Relaxed structures from a DFT study of these cases:
- C on O's site with added H near the interface of amorphous Al2O3 on amorphous InGa3Zn2O8
- C on O's site near the interface of amorphous Al2O3 on amorphous InGa3Zn2O8

They can include metastable forms and reference structures, such as a clean host or a free molecule. Learned potentials proposed many of the starting structures, and made any amorphous part.

A periodic cell (Al52CGa30HIn10O157Zn20, charge +7), relaxed in r2SCAN:
271
Lattice="11 0 0 0 11 0 0 0 25.3497" pbc="T T T"
Ga 8.46 3.795 0.109
In 2.475 3.858 0.153
O 7.79 9.278 0.226
O 0.354 10.085 0.237
Zn 7.375 0.252 0.663
Ga 9.593 9.283 0.734
Zn 3.625 1.012 0.883
O 9.163 5.418 0.878
Ga 3.204 7.282 1.041
In 0.044 6.355 1.121
O 6.34 6.884 1.067
Ga 5.544 5.01 1.172
O 5.658 3.11 1.302
O 3.64 5.479 1.329
O 1.509 7.986 1.333
O 9.048 2.845 1.549
O 0.369 1.131 1.746
Zn 10.982 3.06 1.667
Zn 8.212 6.733 1.842
O 2.863 2.682 1.931
Zn 1.351 10.156 1.906
O 8.976 10.651 2.005
O 9.822 7.946 2.114
O 6.249 0.403 2.237
O 4.255 8.138 2.379
O 0.679 4.714 2.482
O 3.034 10.948 2.571
Ga 5.94 2.126 2.813
Ga 5.743 7.211 2.967
Ga 10.106 0.663 3.083
Zn 8.619 3.777 3.132
Zn 2.639 4.397 3.088
O 5.895 5.359 3.059
O 7.427 7.965 3.286
In 7.34 10.071 3.378
Ga 3.984 9.623 3.477
Ga 2.75 1.706 3.625
O 0.291 10.071 3.625
Ga 10.555 8.362 3.727
O 7.204 2.799 3.933
O 9.063 5.498 3.916
O 0.74 6.984 3.933
O 4.558 2.041 4.038
O 9.921 2.229 4.072
Ga 10.922 5.32 4.056
O 5.513 9.838 4.449
O 1.771 3.034 4.491
O 8.705 0.013 4.684
O 3.27 5.34 4.766
Zn 5.203 5.123 4.885
Zn 2.394 7.068 4.927
O 3.094 8.823 4.92
In 7.874 6.799 5.083
O 5.763 7.111 5.126
Zn 1.638 10.085 5.059
Ga 8.103 1.803 5.178
O 2.795 0.642 5.299
O 9.578 8.134 5.294
Ga 4.697 1.197 5.702
Zn 10.765 2.86 5.72
O 0.252 4.853 5.803
O 6.562 1.153 6.084
Ga 5.368 8.752 6.058
O 6.623 4.516 6.155
In 2.396 4.039 6.286
In 9.2 9.903 6.391
O 9.028 2.541 6.578
Zn 10.635 6.508 6.612
O 0.454 10.509 6.588
O 1.219 7.542 6.722
O 4.048 2.641 6.827
O 7.116 9.169 6.786
O 4.748 10.575 6.914
Zn 1.876 0.966 7.027
O 8.709 6.394 7.125
O 1.016 2.662 7.342
C 6.358 4.718 7.372
H 8.416 7.254 7.476
Ga 6.575 10.877 7.482
O 5.364 5.447 7.712
Ga 0.794 9.068 7.68
O 4.59 8.142 7.768
O 2.69 5.356 7.919
Zn 2.842 7.255 7.852
O 8.478 0.131 7.979
O 7.092 4.232 8.341
O 10.031 8.94 8.271
In 8.082 2.298 8.379
Ga 4.362 2.059 8.532
Ga 3.918 9.924 8.491
O 3.077 0.692 8.707
O 6.096 1.409 8.725
O 2.258 9.081 8.731
Zn 8.694 5.321 8.905
Ga 0.265 2.791 9.025
Ga 4.079 5.085 9.056
O 9.575 3.524 9.348
O 0.081 0.907 9.432
Ga 9.558 10.802 9.496
O 5.513 9.921 9.583
O 10.274 6.301 9.716
In 5.797 7.869 9.675
Ga 9.451 7.912 9.748
O 4.062 3.393 9.761
O 7.735 7.125 9.772
Zn 1.753 0.225 10.148
O 1.223 3.892 10.174
O 4.33 6.475 10.232
O 8.243 0.994 10.322
Zn 6.328 0.479 10.494
O 9.573 9.421 10.751
Ga 2.733 3.435 11.133
In 10.52 4.865 11.199
O 2.826 9.993 11.178
O 2.418 1.669 11.638
In 9.263 1.663 11.912
Zn 7.748 6.755 11.9
O 5.456 1.22 12.008
Zn 3.872 0.281 12.13
O 8.508 5.036 12.09
O 5.9 7.539 12.116
O 10.712 0.158 12.213
O 10.618 3.051 12.225
O 3.551 4.68 12.215
Ga 4.293 6.456 12.161
Ga 2.109 9.061 12.56
Ga 9.898 9.429 12.693
Ga 1.164 1.051 12.906
O 0.455 8.259 12.875
O 8.336 8.364 12.876
O 3.17 7.65 13.021
O 0.378 5.304 13.102
O 6.393 3.543 13.487
O 8.197 1.363 13.624
Ga 6.343 1.66 13.562
Ga 6.633 8.676 13.59
Al 7.945 4.412 13.676
O 2.07 10.604 13.677
Zn 4.521 4.12 13.797
Al 10.965 3.738 13.893
Al 0.615 6.792 13.957
O 6.221 10.418 13.988
O 1.04 2.314 14.148
O 4.677 6.031 14.351
O 9.791 10.089 14.483
O 9.315 3.716 14.586
O 7.607 5.82 14.689
Al 3.532 7.356 14.86
O 2.008 6.419 15.019
Ga 9.191 0.727 15.077
O 10.353 7.154 15.111
O 6.154 7.889 15.201
O 3.421 9.103 15.227
O 5.484 1.591 15.272
O 3.377 3.662 15.371
Al 2.149 10.307 15.481
Al 6.014 6.077 15.558
O 0.577 4.04 15.724
Al 10.148 8.862 15.714
Al 6.175 10.992 15.657
Al 8.819 6.537 15.824
Al 1.148 2.228 15.944
Al 2.157 4.872 15.862
O 2.31 0.931 16.095
O 7.848 0.259 16.241
O 10.357 1.745 16.152
O 0.699 9.531 16.2
Al 4.732 2.916 16.282
O 8.593 8.278 16.296
O 5.818 4.365 16.398
Al 9.691 3.505 16.459
Al 6.907 8.408 16.823
O 5.659 9.777 16.786
O 9.034 5.14 16.883
O 3.953 7.294 16.851
Al 4.088 9.063 16.906
O 8.024 2.859 17.077
O 6.894 6.498 17.17
Al 7.328 4.492 17.375
O 2.311 5.165 17.567
O 2.861 10.067 17.576
Al 7.937 1.244 17.738
O 4.277 2.081 17.739
O 1.497 2.516 17.782
Al 2.689 0.982 17.972
Al 1.1 9.511 17.995
Al 2.841 6.752 18.15
O 10.346 3.493 18.3
O 1.423 7.777 18.296
O 6.477 0.656 18.482
O 0.988 0.21 18.645
Al 1.248 4.185 18.641
O 7.059 8.604 18.576
O 10.371 9.104 18.558
O 9.365 0.821 18.678
Al 10.928 1.763 18.657
Al 7.384 6.865 18.974
O 7.551 4.747 19.116
O 9.13 6.746 19.084
Al 9.504 4.954 19.19
Al 10.816 7.42 19.203
Al 5.083 1.59 19.289
O 0.297 5.576 19.329
Al 6.422 10.079 19.49
Al 9.497 10.253 19.577
O 3.415 0.861 19.69
O 3.656 6.652 19.679
O 4.797 9.283 19.687
O 2.291 4.029 20.111
O 5.933 2.901 20.241
O 6.134 6.469 20.16
O 0.605 1.941 20.307
O 7.967 10.114 20.412
Al 1.109 0.177 20.569
Al 6.217 4.711 20.574
O 2.18 9.708 20.648
O 5.644 0.411 20.73
Al 5.002 7.783 20.684
Al 3.1 5.459 20.833
Al 3.879 10.428 20.761
O 9.66 4.629 20.915
O 0.117 7.597 20.918
O 10.511 10.5 20.943
Al 1.556 2.95 21.344
Al 6.533 1.731 21.532
Al 0.171 5.748 21.462
O 4.546 4.743 21.584
Al 1.769 8.134 21.612
O 1.909 6.268 21.79
O 6.255 8.537 21.813
O 3.687 8.059 21.931
O 8.236 2.132 21.957
Al 7.657 9.498 22.044
Al 8.729 3.859 22.134
O 7.186 4.768 22.124
O 2.928 2.396 22.342
O 1.172 0.482 22.385
O 0.711 4.042 22.352
O 3.987 10.8 22.63
Al 4.305 3.408 22.709
Al 10.741 10.243 22.682
O 9.221 9.065 22.789
O 5.714 2.388 22.946
O 7.132 10.991 23.019
O 10.334 6.01 23.055
O 0.985 8.944 23.093
Al 2.652 0.822 23.173
Al 8.458 1.228 23.5
Al 9.506 7.455 23.518
Al 4.312 7.972 23.548
Al 6.733 5.685 23.568
Al 5.428 10.76 23.697
O 9.332 3.719 23.81
O 10.031 0.528 23.931
Al 0.017 4.435 23.898
O 5.344 6.636 23.983
O 7.851 7.003 23.993
O 5.396 9.145 24.399
O 4.207 3.61 24.465
O 2.941 7.995 24.692
Al 5.819 2.607 24.831
Al 1.175 8.564 24.812
O 2.228 0.813 24.874
O 7.585 1.889 24.898
O 6.725 4.447 24.913
O 5.139 0.893 25.042
O 0.54 2.869 25.043
O 1.128 5.359 25
O 10.438 7.865 24.978
Al 6.652 7.984 24.956
Al 0.429 0.99 25.189

A periodic cell (Al52CGa30HIn10O157Zn20, charge +7), relaxed in r2SCAN:
271
Lattice="11 0 0 0 11 0 0 0 25.3497" pbc="T T T"
Ga 8.475 3.818 0.116
In 2.488 3.867 0.157
O 7.805 9.304 0.231
O 0.361 10.104 0.224
Zn 7.404 0.271 0.66
Ga 9.602 9.287 0.731
Zn 3.635 1.033 0.873
O 9.199 5.433 0.855
Ga 3.216 7.276 1.011
In 0.064 6.377 1.112
O 6.428 6.866 1.111
Ga 5.559 5.02 1.172
O 5.677 3.121 1.303
O 3.658 5.486 1.312
O 1.532 7.997 1.325
O 9.022 2.869 1.578
O 0.359 1.166 1.724
Zn 10.962 3.097 1.662
O 2.896 2.69 1.94
Zn 1.337 10.226 1.885
Zn 8.276 6.65 2.004
O 8.994 10.667 2.011
O 9.812 7.963 2.111
O 6.286 0.421 2.242
O 4.311 8.124 2.341
O 0.666 4.736 2.5
O 3.041 10.948 2.554
Ga 5.97 2.149 2.808
Ga 5.79 7.192 2.968
Ga 10.101 0.714 3.075
Zn 2.604 4.406 3.101
O 5.861 5.348 3.081
Zn 8.63 3.781 3.192
O 7.412 8.004 3.387
Ga 3.927 9.556 3.416
In 7.359 10.078 3.367
Ga 2.804 1.717 3.632
O 0.29 10.122 3.598
Ga 10.54 8.417 3.716
O 8.997 5.585 3.872
O 0.706 7.021 3.917
O 7.194 2.819 3.975
Ga 10.853 5.382 4.044
O 4.616 1.953 4.059
O 9.936 2.269 4.073
O 1.829 3.019 4.493
O 5.406 9.974 4.471
O 8.668 0.055 4.694
O 3.24 5.372 4.771
Zn 5.178 5.197 4.905
O 3.064 8.806 4.889
Zn 2.319 7.069 4.962
Zn 1.622 10.095 5.024
Ga 8.026 1.79 5.229
O 5.738 7.131 5.159
O 2.846 0.603 5.295
In 7.908 6.92 5.293
O 9.584 8.256 5.272
Ga 4.816 0.637 5.39
Zn 10.708 2.868 5.749
O 0.253 4.833 5.755
O 6.493 1.099 6.128
Ga 5.322 8.698 6.13
In 2.305 4.109 6.263
O 6.359 4.342 6.273
H 4.902 2.991 6.447
In 9.15 9.928 6.409
O 8.984 2.515 6.603
O 0.472 10.533 6.56
Zn 10.612 6.432 6.735
O 1.183 7.505 6.742
O 7.071 9.173 6.752
O 4.068 2.795 6.907
O 4.711 10.466 6.943
Zn 1.881 0.954 6.993
O 8.778 6.263 7.05
O 1.033 2.656 7.33
C 6.291 4.691 7.489
Ga 0.767 9.076 7.635
Ga 6.532 10.83 7.581
O 4.528 8.103 7.826
O 2.683 5.351 7.924
O 5.44 5.57 7.881
Zn 2.766 7.248 7.935
O 8.429 0.122 8.007
O 10.031 9.031 8.28
In 8.085 2.283 8.437
O 7.059 4.181 8.403
Ga 3.883 9.89 8.548
Ga 4.367 2.038 8.595
O 3.079 0.701 8.677
Zn 8.726 5.343 8.727
O 2.201 9.097 8.738
O 6.078 1.401 8.761
Ga 0.272 2.781 9.023
Ga 4.046 5.097 9.092
O 9.589 3.531 9.329
O 0.077 0.899 9.417
O 5.576 9.905 9.511
Ga 9.565 10.766 9.499
In 5.794 7.807 9.637
Ga 9.394 7.891 9.647
O 10.285 6.311 9.663
O 4.046 3.397 9.78
O 7.713 7.095 9.812
Zn 1.747 0.225 10.145
O 1.22 3.896 10.164
O 8.237 0.978 10.336
O 4.252 6.505 10.255
Zn 6.323 0.44 10.536
O 9.525 9.373 10.736
O 2.862 9.996 11.146
Ga 2.707 3.442 11.153
In 10.474 4.869 11.157
O 2.403 1.665 11.628
In 9.262 1.655 11.916
Zn 7.748 6.755 11.875
O 5.433 1.199 12.023
O 8.502 5.03 12.096
O 5.887 7.531 12.121
O 10.714 0.134 12.172
Zn 3.833 0.283 12.231
O 10.617 3.049 12.2
O 3.542 4.678 12.227
Ga 4.283 6.46 12.175
Ga 2.11 9.056 12.513
Ga 9.879 9.403 12.66
Ga 1.14 1.049 12.887
O 0.46 8.265 12.856
O 8.332 8.339 12.9
O 3.152 7.652 13.024
O 0.372 5.302 13.067
O 6.389 3.538 13.486
O 8.194 1.357 13.625
Ga 6.34 1.658 13.563
Ga 6.625 8.662 13.589
O 2.113 10.618 13.636
Al 7.939 4.411 13.673
Zn 4.523 4.12 13.8
Al 10.96 3.741 13.868
Al 0.622 6.786 13.926
O 6.219 10.408 13.989
O 1.02 2.303 14.135
O 4.67 6.034 14.354
O 9.801 10.094 14.455
O 9.315 3.715 14.576
O 7.599 5.814 14.693
Al 3.521 7.357 14.861
O 2.001 6.413 15.008
Ga 9.195 0.721 15.074
O 10.357 7.152 15.079
O 6.152 7.887 15.207
O 3.427 9.109 15.218
O 5.484 1.586 15.273
O 3.375 3.657 15.368
Al 2.154 10.309 15.459
Al 6.009 6.079 15.562
O 0.577 4.037 15.708
Al 10.153 8.859 15.679
Al 6.18 10.988 15.656
Al 8.828 6.535 15.801
Al 1.145 2.228 15.934
Al 2.154 4.87 15.856
O 2.308 0.93 16.079
O 7.854 0.256 16.24
O 10.357 1.744 16.152
O 0.702 9.533 16.178
Al 4.733 2.916 16.28
O 8.603 8.274 16.281
Al 9.694 3.509 16.449
O 5.816 4.365 16.401
O 3.944 7.297 16.842
Al 6.918 8.407 16.819
O 5.664 9.776 16.789
O 9.038 5.145 16.871
Al 4.091 9.066 16.897
O 8.027 2.865 17.072
O 6.89 6.499 17.176
Al 7.332 4.499 17.371
O 2.308 5.167 17.56
O 2.865 10.069 17.569
Al 7.944 1.249 17.733
O 4.277 2.078 17.735
O 1.5 2.516 17.772
Al 2.692 0.981 17.965
Al 1.099 9.514 17.978
Al 2.84 6.754 18.146
O 10.352 3.499 18.295
O 1.423 7.781 18.285
O 6.484 0.664 18.48
O 0.993 0.211 18.636
Al 1.253 4.185 18.64
O 7.076 8.612 18.57
O 10.376 9.11 18.556
O 9.368 0.824 18.679
Al 10.932 1.765 18.651
Al 7.393 6.87 18.97
O 7.559 4.75 19.114
O 9.139 6.748 19.08
Al 9.511 4.957 19.191
Al 10.822 7.426 19.2
Al 5.086 1.596 19.288
O 0.306 5.578 19.332
Al 6.432 10.086 19.481
Al 9.502 10.256 19.578
O 3.418 0.862 19.687
O 3.662 6.656 19.672
O 4.814 9.287 19.695
O 2.302 4.031 20.107
O 5.934 2.91 20.24
O 6.144 6.477 20.159
O 0.617 1.946 20.298
O 7.97 10.111 20.416
Al 1.124 0.18 20.561
Al 6.225 4.719 20.575
O 5.649 0.419 20.727
Al 5.011 7.786 20.687
O 2.196 9.711 20.652
Al 3.107 5.464 20.829
Al 3.893 10.435 20.763
O 9.665 4.637 20.917
O 0.128 7.605 20.915
O 10.522 10.508 20.938
Al 1.564 2.954 21.341
Al 6.538 1.739 21.529
Al 0.179 5.754 21.457
O 4.555 4.756 21.587
Al 1.781 8.137 21.613
O 1.917 6.272 21.786
O 6.256 8.53 21.84
O 3.701 8.052 21.937
O 8.241 2.144 21.952
Al 8.734 3.871 22.138
O 7.192 4.782 22.128
Al 7.661 9.498 22.052
O 2.942 2.402 22.336
O 1.187 0.492 22.378
O 0.719 4.046 22.351
O 4.004 10.801 22.64
Al 4.315 3.417 22.709
Al 10.752 10.253 22.677
O 9.232 9.075 22.79
O 5.726 2.398 22.945
O 7.141 -0.001 23.018
O 10.348 6.021 23.054
O 0.997 8.956 23.089
Al 2.666 0.83 23.169
Al 8.466 1.24 23.492
Al 9.52 7.464 23.52
Al 4.349 7.985 23.548
Al 6.746 5.699 23.577
Al 5.445 10.761 23.71
O 9.34 3.73 23.811
O 10.043 0.548 23.918
Al 0.029 4.451 23.897
O 5.359 6.641 24.033
O 7.865 7.017 23.993
O 5.426 9.148 24.422
O 4.218 3.61 24.466
O 2.961 8.02 24.679
Al 5.836 2.617 24.828
Al 1.192 8.584 24.808
O 2.233 0.839 24.869
O 7.601 1.899 24.896
O 6.737 4.454 24.915
O 5.156 0.903 25.048
O 0.543 2.896 25.045
O 1.152 5.375 24.996
O 10.457 7.881 24.975
Al 6.687 7.984 24.993
Al 0.43 1.017 25.174

A periodic cell (Al52CGa30HIn10O157Zn20, charge +7), relaxed in r2SCAN:
271
Lattice="11 0 0 0 11 0 0 0 25.3497" pbc="T T T"
Ga 8.485 3.804 0.126
In 2.497 3.876 0.148
O 0.364 10.097 0.242
O 7.805 9.29 0.254
Zn 7.371 0.251 0.649
Ga 9.608 9.279 0.746
O 9.197 5.434 0.84
Zn 3.642 1.034 0.858
Ga 3.233 7.284 1.032
In 0.063 6.372 1.113
O 6.397 6.858 1.104
Ga 5.567 5 1.181
O 5.692 3.095 1.308
O 3.659 5.483 1.334
O 1.54 8.001 1.337
O 9.061 2.862 1.583
Zn 10.994 3.092 1.65
O 0.4 1.16 1.741
O 2.896 2.687 1.907
Zn 1.373 10.119 1.898
Zn 8.262 6.642 1.971
O 9.006 10.651 2.038
O 9.832 7.947 2.12
O 6.251 0.372 2.227
O 4.306 8.136 2.357
O 0.686 4.741 2.481
O 3.046 10.947 2.537
Ga 5.957 2.099 2.813
Ga 5.772 7.177 2.996
Ga 10.16 0.672 3.064
Zn 2.632 4.407 3.087
O 5.891 5.317 3.071
Zn 8.632 3.707 3.218
In 7.361 10.033 3.348
O 7.447 7.933 3.358
Ga 4.027 9.64 3.405
Ga 2.764 1.71 3.591
O 0.318 10.077 3.616
Ga 10.529 8.39 3.744
O 9.035 5.502 3.878
O 0.723 7.013 3.948
O 4.572 2.031 4.036
O 7.21 2.71 3.98
Ga 10.899 5.348 4.046
O 9.903 2.155 4.126
O 1.795 3.038 4.443
O 5.51 9.896 4.444
O 3.241 5.352 4.793
O 8.613 10.923 4.78
Zn 5.168 5.118 4.877
O 3.178 8.809 4.912
Zn 2.361 7.078 4.956
Zn 1.678 10.076 5.034
O 5.709 7.098 5.097
Ga 8.051 1.693 5.247
In 7.863 6.78 5.222
O 2.785 0.656 5.263
O 9.556 8.152 5.293
Ga 4.675 1.17 5.689
Zn 10.693 2.869 5.754
O 0.269 4.819 5.77
Ga 5.133 8.751 5.94
O 6.504 1.099 6.207
O 6.481 4.388 6.196
In 2.355 4.019 6.258
In 9.001 9.767 6.462
O 8.987 2.47 6.625
Zn 10.566 6.462 6.636
O 0.51 10.505 6.562
O 1.174 7.489 6.733
O 4.003 2.638 6.843
O 4.606 10.586 6.929
Zn 1.829 0.957 6.992
O 8.736 6.25 7.039
O 6.882 9.004 6.959
O 0.987 2.658 7.343
C 6.356 4.689 7.401
O 4.357 8.118 7.616
Ga 0.762 9.064 7.633
Ga 6.413 10.788 7.611
O 5.521 5.628 7.771
O 8.346 0.034 8.027
O 2.749 5.259 7.976
Zn 2.669 7.173 7.963
O 10.013 8.985 8.252
In 8.018 2.216 8.405
O 7.018 4.142 8.371
Ga 4.317 1.962 8.485
Ga 3.802 9.873 8.514
O 2.998 0.683 8.743
Zn 8.799 5.259 8.656
O 6.021 1.403 8.836
O 2.152 9.035 8.803
In 6.024 7.801 8.896
Ga 0.218 2.764 9.019
Ga 4.18 5.187 9.052
O 9.529 3.49 9.342
O 0.018 0.894 9.435
O 5.55 9.856 9.391
Ga 9.524 10.733 9.494
O 10.316 6.269 9.637
Ga 9.44 7.853 9.648
O 4.197 3.402 9.818
O 7.737 7.112 9.761
O 1.19 3.905 10.142
O 4.511 6.607 10.125
Zn 1.67 0.211 10.181
O 8.204 0.915 10.351
Zn 6.293 0.32 10.531
H 4.925 3.269 10.458
O 9.609 9.339 10.724
In 10.4 4.888 11.176
O 2.833 10.051 11.184
Ga 2.538 3.538 11.287
O 2.398 1.739 11.682
Zn 7.667 6.833 11.811
In 9.264 1.636 11.894
O 5.443 1.248 11.974
Ga 4.343 6.606 12.014
O 3.634 4.749 12.106
O 8.472 5.12 12.107
O 10.735 0.14 12.172
Zn 3.836 0.337 12.221
O 10.571 3.076 12.199
O 5.913 7.526 12.305
Ga 2.119 9.073 12.545
Ga 9.889 9.405 12.664
Ga 1.148 1.033 12.931
O 0.47 8.275 12.872
O 8.334 8.387 12.89
O 0.404 5.297 13.048
O 3.152 7.634 12.98
O 6.381 3.569 13.444
Ga 6.344 1.681 13.549
O 8.199 1.382 13.616
Ga 6.64 8.678 13.645
Al 7.919 4.469 13.678
O 2.121 10.625 13.674
Zn 4.537 4.224 13.786
Al 10.937 3.758 13.875
Al 0.611 6.788 13.925
O 6.208 10.442 13.99
O 1.003 2.328 14.129
O 4.661 6.042 14.46
O 9.812 10.114 14.458
O 9.299 3.761 14.579
O 7.578 5.829 14.744
Al 3.518 7.353 14.84
O 1.99 6.432 15.003
Ga 9.189 0.737 15.071
O 10.338 7.153 15.067
O 3.44 9.099 15.202
O 5.491 1.622 15.259
O 3.375 3.676 15.339
O 6.177 7.922 15.27
Al 2.175 10.309 15.503
Al 5.997 6.115 15.632
Al 6.174 0.021 15.659
O 0.577 4.058 15.706
Al 10.16 8.866 15.671
Al 8.819 6.55 15.831
Al 1.139 2.249 15.933
Al 2.161 4.889 15.853
O 2.303 0.954 16.071
O 10.351 1.768 16.14
O 7.851 0.276 16.24
O 0.705 9.528 16.184
Al 4.731 2.944 16.272
O 8.625 8.294 16.313
O 5.814 4.381 16.444
Al 9.691 3.529 16.457
O 5.668 9.817 16.808
O 9.049 5.163 16.904
O 3.954 7.31 16.867
Al 6.941 8.45 16.851
Al 4.111 9.067 16.887
O 8.033 2.88 17.078
O 6.908 6.518 17.22
Al 7.336 4.511 17.397
O 2.863 10.081 17.52
O 2.316 5.179 17.559
Al 7.952 1.264 17.738
O 4.281 2.088 17.723
O 1.504 2.531 17.77
Al 2.696 1 17.955
Al 1.098 9.519 17.983
Al 2.848 6.765 18.157
O 10.36 3.506 18.301
O 1.432 7.793 18.3
O 6.496 0.684 18.494
O 1.006 0.219 18.632
Al 1.258 4.199 18.641
O 7.091 8.64 18.599
O 10.384 9.118 18.572
O 9.38 0.833 18.674
Al 10.941 1.776 18.655
Al 7.403 6.894 18.996
O 7.571 4.75 19.138
O 9.144 6.762 19.112
Al 9.517 4.968 19.198
Al 10.829 7.436 19.215
Al 5.09 1.61 19.282
O 0.312 5.59 19.331
Al 6.436 10.107 19.507
Al 9.505 10.269 19.583
O 3.428 0.866 19.673
O 3.668 6.663 19.684
O 4.814 9.297 19.692
O 2.306 4.039 20.109
O 5.936 2.918 20.242
O 6.15 6.487 20.173
O 0.627 1.95 20.299
O 7.98 10.145 20.432
Al 1.128 0.184 20.561
Al 6.235 4.726 20.582
O 2.201 9.717 20.648
O 5.651 0.429 20.734
Al 5.015 7.798 20.69
Al 3.116 5.468 20.838
Al 3.896 10.444 20.759
O 9.683 4.634 20.922
O 0.138 7.608 20.929
O 10.529 10.514 20.942
Al 1.573 2.957 21.344
Al 6.547 1.75 21.527
Al 0.188 5.756 21.467
O 4.563 4.758 21.593
Al 1.791 8.142 21.617
O 1.926 6.275 21.797
O 6.265 8.556 21.824
O 3.706 8.06 21.942
O 8.25 2.142 21.955
Al 8.746 3.869 22.14
O 7.204 4.782 22.134
Al 7.675 9.508 22.058
O 2.954 2.404 22.336
O 1.194 0.498 22.374
O 0.732 4.047 22.357
O 4.008 10.801 22.633
Al 4.327 3.418 22.712
Al 10.761 10.257 22.68
O 9.243 9.072 22.794
O 5.739 2.402 22.948
O 7.155 10.996 23.034
O 10.346 6.015 23.06
O 1.01 8.964 23.094
Al 2.673 0.829 23.165
Al 8.48 1.242 23.5
Al 9.521 7.461 23.525
Al 6.754 5.691 23.584
Al 4.343 7.974 23.555
Al 5.45 10.751 23.698
O 9.348 3.716 23.815
O 10.056 0.542 23.926
Al 0.032 4.442 23.901
O 5.36 6.632 24.017
O 7.865 7.018 23.998
O 5.426 9.14 24.418
O 4.23 3.61 24.469
O 2.962 8.005 24.69
Al 5.848 2.611 24.831
Al 1.197 8.579 24.808
O 2.242 0.815 24.862
O 7.614 1.894 24.908
O 6.746 4.444 24.921
O 5.168 0.894 25.036
O 0.559 2.883 25.042
O 1.151 5.374 24.995
O 10.463 7.879 24.978
Al 6.681 7.975 24.999
Al 0.45 1 25.189
